DFT results

At the optB88-vdW//r2SCAN+rVV10 level, the reaction Ru(EtCp)2 → Ru(EtCp)* + EtCp* (Ru(EtCp)2 = bis(ethylcyclopentadienyl)ruthenium) on clean Co(0001) (lateral cell area: 0.84 nm²) (remark: r2SCAN+rVV10 missed its lab check on barriers; a higher saddle may lie on the way; a lower, reacted state exists; crowded by its periodic images) shows an activation barrier from the adsorbed state of 0.68 eV.
According to RPBE//r2SCAN+rVV10, a rearranged OH-bearing amorphous InGaZnO4 slab with 5.2 Cl atoms per nm² in place of OH (lateral cell area of 1.16 nm²) (remark: a rebuilt layer, which a real surface needn't reach; one patch of a glass that a learned potential made) has a vacuum-level shift ΔE_vac from the unmodified surface, with the slab-interior potential as reference of 1.04 eV.
At the PBEsol at r2SCAN's lattice level, a nearest-neighbor Mo(In)–C(O) pair in bixbyite diindium trioxide (charge +1, C1 symmetry, local vibrational mode: the only one, mainly a stretch of Mo-C) (remark: its lab check passed, but had no case like this) shows a harmonic frequency ω of 957 cm⁻¹.
At the r2SCAN ΔSCF on HSE06 geometries level, the mean line of the regular Si atoms inside the Si in a stack of SiO2 on Si(001) (model 2) (remark: one small model of the interface) shows a Si 2p core-electron binding energy (CEBE) from the Si VBM, with one-line calibration to experiment of 99.29 eV.
At the CCSD(T)//ωB97X-D3(BJ) level, the gas-phase dissociative ionization e⁻ + Pt(CO)2 → Pt(CO)⁺ + CO + 2 e⁻ (remark: not checked against measurements) shows a thermochemical threshold at 0 K of 11.29 eV.
At the a collision-limit estimate on ωB97M-V//PBE0-D3(BJ) level, the gas-phase reaction GaHEt2 → GaEt2 + H (remark: not checked against measurements) shows a log10 of the upper limit to the high-pressure-limit rate constant (s⁻¹) at 200 °C of -20.7, a log10 of the upper limit to the high-pressure-limit rate constant (s⁻¹) at 300 °C of -14.3 and a log10 of the upper limit to the high-pressure-limit rate constant (s⁻¹) at 400 °C of -9.7.
According to transition-state theory on rev-vdW-DF2//r2SCAN+rVV10, butanal adsorbed on TiN(111) capped by 1 ML O in the next-layer N positions, with one in three O bearing H (0.93 nm² supercell, gas pressure 10 Pa) (remark: not checked against measurements) has a log10 of the equilibrium fractional coverage of the molecular (non-dissociated) precursor state at 250 °C, ignoring its reactions of -7.2.
At the HSE06 level, a Si dangling bond (backed by one Ge, one O and one Si) with Sb in place of the Si near the interface of HfO2/SiO2 on Si0.75Ge0.25(001) strained to Si (0.6 Å into the Si0.75Ge0.25 from interface 1, the upper (001) face of Si0.75Ge0.25 against SiO2) (remark: one site in one model) shows a net spin magnetic moment in charge state 0 of 0.00 μ_B, a distance from the Sb atom to its nearest bonded neighbor, O, in the 0 charge state of 2.017 angstrom and a q_IAO(Sb), charge state 0 of 0.63 e.
At the r2SCAN level, O-site Cl in amorphous Ga-Zn mixed oxide ([Ga]:[Zn] = 1:5) (charge +1, as a chloride ion, with Cl bonded to Ga at 2.21 Å, Zn at 2.52 Å, Zn at 2.85 Å) (remark: a learned potential made the glass) shows a wavenumber of the highest harmonic normal mode of the defect in a frozen host of 308 cm⁻¹ and an atoms-in-molecules (AIM) charge on that chlorine atom of -0.63 e.
According to RPBE//rev-vdW-DF2, SiC adsorbate on RuAl(100), Al-terminated (remark: the same calculation in rev-vdW-DF2 missed its lab check) has a reaction energy to form it from the gases CH4, SiH4 and H2 of 2.81 eV.
According to r2SCAN on r2SCAN+rVV10 geometries, 2H-WSe2 (P63/mmc) with Ta on 2% of the W sites (3.2×10²⁰ cm⁻³) (bulk layered crystal, periodic array of neutral dopants, at the undoped r2SCAN+rVV10 lattice, no spin-orbit coupling) (remark: not checked against measurements) has a dopant-induced VB edge shift (host-core reference) of 0.042 eV, a retained spectral weight at the valence band maximum (VBM) of 97 %, a Ta contribution to the valence band maximum of 2.5 %, a change in CBM energy due to doping, with the host atom cores as reference of 0.018 eV, a retained spectral weight at the conduction band minimum (CBM) of 99 % and a Ta contribution to the conduction band minimum of 0.4 %.
At the HSE06 on r2SCAN+rVV10 geometries level, a free-standing (210) film of 3 cation layers cut from antipolar orthorhombic (Pbca) Hf0.5Zr0.5O2 (indexed on a 10.0 × 5.2 × 5.1 Å cell, Hf and Zr in alternate planes, bare) (remark: this method missed its lab check; it may have no barrier to the lower form; only metastable; the k-mesh can miss a band edge) shows a bulk-referenced ionization potential (average of the two surfaces) of 6.83 eV.
At the transition-state theory on r2SCAN+rVV10 level, the reaction MoCp2H2 → MoH(C5H5)2* + H* (MoCp2H2 = bis(cyclopentadienyl)dihydridomolybdenum) on bare C54-TiSi2(001) (1.57 nm² cell, gas at 10 Pa) (remark: this method missed its lab check on sticking probabilities; a higher saddle may lie on the way; a structure isn't fully relaxed; assumes that the H is carried off; the adsorbed molecule has a nearly broken bond; the slab has a lower form) shows a log10 of the site-normalized net reaction rate in s⁻¹ at 150 °C, with competing channels neglected of 4.2, a log10 of the site-normalized net reaction rate in s⁻¹ at 250 °C, with competing channels neglected of 4.2, a log10 of the site-normalized net reaction rate in s⁻¹ at 350 °C, with competing channels neglected of 4.1 and a log10 of the site-normalized net reaction rate in s⁻¹ at 450 °C, with competing channels neglected of 4.1.
According to optB88-vdW//r2SCAN+rVV10, an inhibitor layer of hexanethiol (bound by HexSH + OH* → C6H13S* + H2O) on a-HfO2 slab with 6.7 surface OH per nm² (lateral cell area: 1.19 nm²) (remark: r2SCAN+rVV10 missed its lab check on layers' densities and losses; one patch of a glass that a learned potential made; the full layer is unfavourable at 200 °C and 100 Pa) has a differential reaction energy per molecule between coverages of 3.3 and 4.2 nm⁻² of -0.15 eV and a differential reaction energy per molecule between coverages of 4.2 and 5 nm⁻² of 0.41 eV.
At the PBEsol on r2SCAN+rVV10 geometries level, a freestanding (111)-oriented monoclinic ZrO2 (P21/c) thin film with a thickness of 2 cation layers (after adsorption of 4 H2O per 49 Å² on each of the two surfaces) (remark: the same calculation in r2SCAN+rVV10 missed its lab check) shows a surface energy (mean of both faces, relative to the crystal and free H2O at 0 K) of -0.2 J m⁻² and an average adsorption energy E_ads per H2O molecule, referenced to the clean slab (negative if favourable) of -1.146 eV.
According to rev-vdW-DF2, substitutional O at one Se site next to a vacant Se site in the same Se plane of freestanding single-layer 2H-WSe2 (remark: such values missed their lab check) has an acceptor level (0/-1) above E_v of 1.46 eV, an acceptor level (0/-1) below E_c of 0.14 eV and an absolute (0/-1) transition level (vacuum level = 0) of -3.85 eV.